Simulation summary

(101)-oriented α-cristobalite SiO2 with a single-silanol surface concentration of 4.9 × 10¹⁴ cm⁻², O atom (in CH3O3Zn; bonded to C, O and Zn) of the adsorbed product of the step O-ZnMe* + O3 → O-Zn(OOOMe)* (earlier: ZnMe2 binds at O-H and loses Me as CH4), surface coverage 0.61 nm⁻²
functional: r²SCAN+rVV10
remark: the product may have lower forms
bond distance R(O–C): 1.43 Å
O–O bond length: 1.46 Å
bond distance R(O–Zn): 2.24 Å
perpendicular height above the outermost heavy atom of the adsorbate-free substrate: 2.7 Å